RhMnTiGe, (110)-oriented film, about 13 Å thick, with Pb for the outermost Ge
functional: DFT-HSE06
magnetic moment per atom: 0.33 μB per atom

La2Mg2Sb2N in I4/mmm, no. 139, (001)-oriented surface, 8.0 Å film
functional: PET-OMAD-S (machine-learned potential)
γ_surf: 0.29 J m⁻²

GaBAs2 in P3m1, no. 156
functional: DFT-r2SCAN
unit-cell edge length a: 3.697 angstrom
lattice parameter c: 18.35 angstrom

antifluorite Be2C
functional: SG4
CBM effective mass: 0.29 m_0